K3PtH6 (space group I4/mmm) | DFT (r2SCAN) | highest zone-centre vibrational wavenumber excluding the longitudinal-optical (LO) shift 2158 cm⁻¹ | lowest optical phonon frequency 45 cm⁻¹ | frequency of H vibrating in phase with its periodic images 1190 cm⁻¹
VP2 (space group C2/m) | DFT (r2SCAN) | highest zone-centre vibrational wavenumber excluding the longitudinal-optical (LO) shift 446 cm⁻¹ | lowest optical phonon frequency 224 cm⁻¹ | root-mean-square vibrational frequency 304 cm⁻¹
SrOs2P2 (space group I4/mmm) | DFT (r2SCAN) | highest zone-centre vibrational wavenumber excluding the longitudinal-optical (LO) shift 407 cm⁻¹ | lowest optical phonon frequency 85 cm⁻¹ | root-mean-square vibrational frequency 243 cm⁻¹
KGeIF2 (space group P21/m) | r2SCAN+rVV10 | highest zone-centre vibrational wavenumber excluding the longitudinal-optical (LO) shift 551 cm⁻¹ | wavenumber of the most intense Raman band in the 120–400 cm⁻¹ region 181 cm⁻¹ | Raman scattering efficiency of the strongest peak in the 120–400 cm⁻¹ range 79.4 10⁻⁹ per cm and steradian | total Raman efficiency S_tot in the 120–400 cm⁻¹ window without LO lines 105.2 10⁻⁹ per cm and steradian | area of the most intense Raman band in the 120–400 cm⁻¹ range as a percentage of the full-spectrum area 3 %
anti-Ruddlesden-Popper Ba4Bi2O | r2SCAN+rVV10 | highest zone-centre vibrational wavenumber excluding the longitudinal-optical (LO) shift 202 cm⁻¹
ScMgP8 (space group P-1) | DFT (r2SCAN) | highest zone-centre vibrational wavenumber excluding the longitudinal-optical (LO) shift 461 cm⁻¹ | lowest optical phonon frequency 117 cm⁻¹ | root-mean-square vibrational frequency 302 cm⁻¹
LuOCl (space group R-3m) | DFT (r2SCAN) | highest zone-centre vibrational wavenumber excluding the longitudinal-optical (LO) shift 509 cm⁻¹ | wavenumber of the most intense Raman band in the 120–400 cm⁻¹ region 138 cm⁻¹ | Raman scattering efficiency of the strongest peak in the 120–400 cm⁻¹ range 95.8 10⁻⁹ per cm and steradian | total Raman efficiency S_tot in the 120–400 cm⁻¹ window without LO lines 162.1 10⁻⁹ per cm and steradian | area of the most intense Raman band in the 120–400 cm⁻¹ range as a percentage of the full-spectrum area 35 %
Sr3BP3 (space group P6_3/m) | DFT (r2SCAN) | highest zone-centre vibrational wavenumber excluding the longitudinal-optical (LO) shift 612 cm⁻¹ | strongest IR peak wavenumber 612 cm⁻¹ | strongest IR peak intensity normalized to the sum of all IR intensities 44 % | integrated molar absorption coefficient of the strongest IR line 1534 km/mol per formula unit | ΣI_IR/V (all modes) 18.36 km/mol per Å³
RbK(IO3)2 (space group R3) | DFT (r2SCAN) | highest zone-centre vibrational wavenumber excluding the longitudinal-optical (LO) shift 798 cm⁻¹ | wavenumber of the most intense Raman band in the 700–1400 cm⁻¹ region 777 cm⁻¹ | Raman scattering efficiency of the strongest peak in the 700–1400 cm⁻¹ range 425.0 10⁻⁹ per cm and steradian | total Raman efficiency S_tot in the 700–1400 cm⁻¹ window without LO lines 551.6 10⁻⁹ per cm and steradian | area of the most intense Raman band in the 700–1400 cm⁻¹ range as a percentage of the full-spectrum area 35 %
PoS2 (space group R-3m) | r2SCAN+D4 | highest zone-centre vibrational wavenumber excluding the longitudinal-optical (LO) shift 272 cm⁻¹ | position of the strongest Raman peak 272 cm⁻¹ | Raman scattering efficiency of the strongest peak above 50 cm⁻¹ 13128.4 10⁻⁹ per cm and steradian | differential Raman cross-section per unit volume summed over all non-LO lines above 50 cm⁻¹ 19267.2 10⁻⁹ per cm and steradian | Raman peak area ratio A_strongest/A_total for non-LO modes above 50 cm⁻¹ 68 %
Pb2ZnWO6 (space group R3) | DFT (r2SCAN) | highest zone-centre vibrational wavenumber excluding the longitudinal-optical (LO) shift 815 cm⁻¹ | wavenumber of the most intense Raman band in the 120–400 cm⁻¹ region 383 cm⁻¹ | Raman scattering efficiency of the strongest peak in the 120–400 cm⁻¹ range 421.5 10⁻⁹ per cm and steradian | total Raman efficiency S_tot in the 120–400 cm⁻¹ window without LO lines 1337.3 10⁻⁹ per cm and steradian | area of the most intense Raman band in the 120–400 cm⁻¹ range as a percentage of the full-spectrum area 10 %
Li2OsSi (space group P4/nmm) | DFT (r2SCAN) | highest zone-centre vibrational wavenumber excluding the longitudinal-optical (LO) shift 473 cm⁻¹ | lowest optical phonon frequency 94 cm⁻¹ | root-mean-square vibrational frequency 319 cm⁻¹
Rb2AlF5 (space group P4/mmm) | DFT (r2SCAN) | highest zone-centre vibrational wavenumber excluding the longitudinal-optical (LO) shift 629 cm⁻¹ | strongest IR peak wavenumber 629 cm⁻¹ | strongest IR peak intensity normalized to the sum of all IR intensities 42 % | integrated molar absorption coefficient of the strongest IR line 736 km/mol per formula unit | ΣI_IR/V (all modes) 12.14 km/mol per Å³
LaSnH (space group Cmcm) | DFT (r2SCAN) | highest zone-centre vibrational wavenumber excluding the longitudinal-optical (LO) shift 794 cm⁻¹ | lowest optical phonon frequency 55 cm⁻¹ | frequency of H vibrating in phase with its periodic images 708 cm⁻¹
V3RhH (space group Pm-3m) | r2SCAN+rVV10 | highest zone-centre vibrational wavenumber excluding the longitudinal-optical (LO) shift 1251 cm⁻¹ | lowest optical phonon frequency 141 cm⁻¹ | frequency of H vibrating in phase with its periodic images 1245 cm⁻¹
double perovskite Ba2ScNbO6 (space group Fm-3m) | DFT (r2SCAN) | highest zone-centre vibrational wavenumber excluding the longitudinal-optical (LO) shift 794 cm⁻¹ | Raman scattering efficiency of the strongest peak in the 120–400 cm⁻¹ range 0.0 10⁻⁹ per cm and steradian | total Raman efficiency S_tot in the 120–400 cm⁻¹ window without LO lines 0.0 10⁻⁹ per cm and steradian